Calculated properties

[HISS] orthorhombic Ti2TaAl3 [Cmmm, No. 65]: lowest optical phonon at the zone centre (negative if imaginary) = 194.4 cm⁻¹